Task: estimate the r2SCAN+rVV10 result for an unsupported 6-cation-layer (111) slab cleaved from ferroelectric o-ZrO2 (Pca21) (polar axis c, with 1 × (OH⁻ added on the positive face and H⁺ added on the negative face) per 46 Å² cell) (remark: not checked against measurements).
Answer: effective coordination number (ECN) in cation layer 1, counting from the positively polarised face 6.0, effective coordination number (ECN) in cation layer 2, counting from the positively polarised face 6.7, effective coordination number (ECN) in cation layer 3, counting from the positively polarised face 6.8, effective coordination number (ECN) in cation layer 4, counting from the positively polarised face 6.8, effective coordination number (ECN) in cation layer 5, counting from the positively polarised face 6.7 and effective coordination number (ECN) in cation layer 6, counting from the positively polarised face 5.8

Q: What does r2SCAN+rVV10 give for a free-standing (001) slab of tetragonal (P42/nmc) Hf0.5Zr0.5O2 with 8 cation layers (indexed on a 3.6 × 3.6 × 5.2 Å cell, Hf and Zr in alternate planes, with 2 H2O taken up on each face per 26 Å² cell) (remark: not checked against measurements; it may have no barrier to the lower form; sensitive to the arrangement of H; only metastable)?
A: The ECN of cation layer 1 from the higher-vacuum-level face is 7.7, the ECN of cation layer 2 from the higher-vacuum-level face is 6.6, the ECN of cation layer 3 from the higher-vacuum-level face is 7.3, the ECN of cation layer 4 from the higher-vacuum-level face is 7.0, the ECN of cation layer 5 from the higher-vacuum-level face is 6.9 and the ECN of cation layer 6 from the higher-vacuum-level face is 6.8.